Simulation summary

Compound, Space group, Case, Functional, Remark, Result
SrLi2GeS2Se2, C2, +1% biaxial strain in the (001) plane, r2SCAN, without LO-TO splitting, ω_max(Γ) 382 cm-1
Na2HgSe2, I4/mmm, -0.8% biaxial strain in the (001) plane, PBEsol, -, average high-frequency dielectric constant 4.686; orientationally averaged refractive index in the long-wavelength limit 2.165
NiPt3Si8, Pm-3m, -, PBEsol, without LO-TO splitting, ω_max(Γ) 409 cm-1
Sc2TiSe4, Cmmm, on the lattice of Sc2HfSe4, LDA, doubtful: the smearing may have much effect on the result, degree of spin polarisation around E_F 10.54 %; maximum local spin moment 0.159 Bohr magnetons